DD-r2SCAN run on MgO (space group Fm-3m), Os on Mg's site, in its lowest form at each charge (remark: the supercell may bias an open shell's anisotropy; not checked against measurements) finished: lower bound over defect orientations of the formation energy change per unit tensile biaxial strain in the (001) plane, charge +1, Fermi level at VBM = -50 meV/%, (dE_f/dε_∥)_max over orientations, (001) biaxial strain, tension positive, q = +1, EF = E_VBM = -25 meV/%, strain derivative of the defect formation energy for uniaxial stress along [110] (tensile strain positive), charge state +1, EF at the VBM, minimum over defect orientations = -23 meV/%, upper limit over orientations of the formation energy vs. tensile strain slope, uniaxial stress along [110], charge +1, Fermi energy at the valence band edge = -12 meV/%
hybrid DFT (HSE06) run on α-quartz SiO2 (space group P3221), As on Si's site next to interstitial F, in its lowest form at each charge (remark: the supercell may bias an open shell's anisotropy; not checked against measurements) finished: slope of defect formation energy vs. (001) biaxial tensile strain, charge state +1, Fermi level at VBM = -13 meV/%, strain derivative of the defect formation energy for uniaxial stress along [100] (tensile strain positive), charge state +1, EF at the VBM, minimum over defect orientations = -25 meV/%, upper limit over orientations of the formation energy vs. tensile strain slope, uniaxial stress along [100], charge +1, Fermi energy at the valence band edge = 8 meV/%
DFT (r2SCAN) run on HfO2 (space group Pca21), Al on Hf's site next to N on O's site, in its lowest form at each charge (remark: the supercell may bias an open shell's anisotropy; not checked against measurements) finished: slope of defect formation energy vs. (001) biaxial tensile strain, charge state -1, Fermi level at VBM = 34 meV/%, dE_f/dε (uniaxial stress ∥ [100], tensile ε > 0, q = -1, EF = E_VBM) = 2 meV/%